HSE06 on r2SCAN geometries run on melt-quenched amorphous InGaZnO₄ (quench rate 270 K/ps), Ga atom (with a share of the trapped electrons; neighbours O at 1.83, 1.86 and 1.89 Å; nearest metal In at 2.63 Å; 3.99 Å from the defect) at interstitial H (charge -1; as a hydroxyl; nearest metals Ga at 2.2 Å, Ga at 2.3 Å, Ga at 2.6 Å, Zn at 2.7 Å and Ga at 2.8 Å) (remark: such values missed their lab check; a learned potential made the glass; metals trap two of the electrons, and in HSE06 such forms are almost never as stable as charge +1; includes a lasting rearrangement of the glass; the sign means little, as η is near 1) finished: ⁷¹Ga quadrupole coupling constant (C_Q) = 9.4 MHz, EFG asymmetry parameter η = 0.98